When the reaction Mo(NH2)(Cp)* → Mo(NH2)* + (Cp)* on Mo/N-terminated β-Mo2N(001) is calculated with RPBE//rev-vdW-DF2 (remark: DFT didn't follow the whole path), the activation barrier from the adsorbed reactant is 1.70 eV.